* Ca₂CuO₂Br (R3̄m): r²SCAN hole mass (in the ab plane) 16 m_e
* RbK₂Tb(PO₄)₂ (P3̄m1): r²SCAN hole mass (in the ab plane) 9.2 m_e, hole mass (along c) 5.4 m_e